First-principles data

intermetallic RuAl (space group Pm-3m, No. 221), Si solute, element-rich limits at μi = μi(pure element) or where a vacancy formation energy reaches zero, other compounds neglected / PBEsol on r2SCAN geometries (remark: the same calculation in r2SCAN missed its lab check; this route is in doubt) / Q (V_Ru mechanism, equilibrium, Ru-rich, from the most stable site) 5.16 eV / equilibrium activation energy Q for diffusion via Al vacancies in the Ru-rich limit, measured from its lowest-energy site 5.68 eV / equilibrium activation energy Q for diffusion via Ru vacancies in the Al-rich limit, measured from its lowest-energy site 1.46 eV / Q (V_Al mechanism, equilibrium, Al-rich, from the most stable site) 6.98 eV